{"compound": "BeGeAs2", "space_group": "R3m", "system": "(11-20) surface plane, film 7.6 angstroms in thickness", "method": "r2SCAN meta-GGA", "remark": "doubtful: it includes the strain energy of another functional's geometry", "surface energy [J/m2]": 0.81}
{"compound": "K2BiSbTe4", "space_group": "C2/m", "system": "(010) surface plane, film 4.5 angstroms in thickness", "method": "GGA-PBEsol", "surface energy [J/m2]": 0.22}